## individual Cr atom on the (10-10) surface of Ru
r2SCAN+rVV10 results
remark: this method missed its lab check on barriers; the slab's magnetism may be an artefact
adatom migration barrier for hopping in the most favourable direction: 0.154 eV
E_d (hopping, second easiest direction): 1.022 eV